Simulation summary

r2SCAN gives AlLaSi (I-4m2) a formation energy of -0.7 eV per atom.
r2SCAN predicts that La<sub>2</sub>PH<sub>2</sub>I (P-3m1) has a formation energy of -1.4 eV per atom.
r2SCAN+rVV10 gives C12H18F12FeN6Sb2 (R-3) a formation energy of -0.8 eV per atom.
r2SCAN predicts that SnInFr (P4/nmm) has a formation energy of -0.3 eV per atom.
r2SCAN+rVV10 predicts that HgAgTlCl<sub>5</sub> (C2/c) has a formation energy of -0.8 eV per atom.
r2SCAN predicts that SnMgTm (I4/mmm) has a formation energy of -0.6 eV per atom.
r2SCAN predicts that potassium tetrafluorocuprate(II) (I4/mmm) has a formation energy of -2.5 eV per atom.
r2SCAN gives Al<sub>3</sub>Sc<sub>5</sub> (I4/mmm) a formation energy of -0.4 eV per atom.